Computed values

Q: What does r2SCAN+rVV10 give for the reaction Si(OH)(OtBu)3 → C12H27O4Si* + H* (by C-H scission; Si(OH)(OtBu)3 = tris(tert-butoxy)(hydroxy)silane) on clean (110) surface of tungsten (1.13 nm² of surface per supercell) (remark: crowded by its periodic images)?
A: The d_TS(C–H) of the bond cleaved in the reaction is 1.47 Å and the minimum possible magnitude of the transition state's imaginary frequency is 1166 cm^-1.

Task: estimate the r2SCAN+rVV10 result for the reaction pyridine → C5H4N* + H* (by C-H scission) on bare Mo(110) (1.12 nm² cell).
Answer: d_TS(C–H) of the bond cleaved in the reaction 1.66 Å, minimum possible magnitude of the transition state's imaginary frequency 1086 cm^-1 and ΔZPE‡ relative to the separated reactants -0.25 eV

Task: estimate the r2SCAN+rVV10 result for the reaction thiophene → C4H3S* + H* (by C-H scission) on clean (0001) surface of ruthenium (1.01 nm² of surface per supercell).
Answer: d_TS(C–H) of the bond cleaved in the reaction 1.61 Å and minimum possible magnitude of the transition state's imaginary frequency 882 cm^-1